Calculated properties

[r2SCAN meta-GGA] Ti_Ni at the Σ5(310)[001] STGB in NiAl (CsCl structure), with 1.29 solute atoms per square nanometre: shortest Ti-Ni distance = 2.65 Å, shortest Ti-Al distance = 2.65 Å, expansion normal to the boundary, relative to the clean one = 0.11 Å